AM05 run on trigonal carborundum (SiC) (space group P3m1, #156), uniaxial strain ∥ [11-20]: +3%, transverse dimensions constant finished: energy relative to the unstrained cell = 13.71 meV/atom, uniaxial stress, positive in tension = 13.88 GPa
r2SCAN meta-GGA run on orthorhombic ordered BaPdTe0.75Se0.25 (space group Imm2, #44), (010)-plane biaxial strain: +1% finished: energy relative to the unstrained cell = 2.459 meV/atom, mean in-plane stress, positive in tension = 1.357 GPa
Stillinger-Weber (force field) run on trigonal CdZn2S3 (space group P3m1, #156), +2.4% biaxial strain in (11-20), no Poisson relaxation finished: energy relative to the unstrained cell = 12.88 meV/atom, mean in-plane stress, positive in tension = 3.746 GPa
DFT (PBEsol) run on tetragonal Ag2ZnPbS4 (space group I-4, #82), (001)-plane biaxial strain: -1% finished: energy relative to the unstrained cell = 0.750 meV/atom, mean in-plane stress, positive in tension = -0.524 GPa
DFT (PBEsol) run on monoclinic ordered K0.5Na0.5NbO3 (space group Pm, #6), (001)-plane biaxial strain: -2.25% finished: energy relative to the unstrained cell = 9.112 meV/atom, mean in-plane stress, positive in tension = -5.236 GPa
r2SCAN meta-GGA run on cubic RuNi3Si8 (space group Pm-3m, #221), (001)-plane biaxial strain: +0.8% (remark: doubtful) finished: energy relative to the unstrained cell = 0.655 meV/atom
r2SCAN meta-GGA run on tetragonal ordered InAs0.8Sb0.2 (space group I-4m2, #119), +1.6% [001] uniaxial strain finished: energy relative to the unstrained cell = 1.173 meV/atom, uniaxial stress, positive in tension = 0.799 GPa
MEAM (force field) run on D03-ordered triiron aluminide, (111)-plane biaxial strain: +3.6% finished: energy relative to the unstrained cell = 29.05 meV/atom, mean in-plane stress, positive in tension = 10.15 GPa
r2SCAN meta-GGA run on trigonal K3Ta2BiO9 (space group P-3m1, #164), (0001)-plane biaxial strain: +1.5% finished: energy relative to the unstrained cell = 5.980 meV/atom, mean in-plane stress, positive in tension = 4.758 GPa
DFT (PBEsol) run on monoclinic Sn3Si5GeC3 (space group Cm, #8), (001)-plane biaxial strain: -3% finished: energy relative to the unstrained cell = 24.53 meV/atom, mean in-plane stress, positive in tension = -7.168 GPa
r²SCAN+D3(BJ) run on LiTaIrAl (space group F-43m), +3% biaxial strain in the (001) plane finished: energy relative to the unstrained cell = 22.29 meV/atom, mean in-plane stress, positive in tension = 8.241 GPa
r2SCAN meta-GGA run on rhombohedral magnesium carbodiimide (MgCN2) (space group R-3m, #166), +0.5% [0001] uniaxial strain finished: energy relative to the unstrained cell = 0.287 meV/atom, uniaxial stress, positive in tension = 1.880 GPa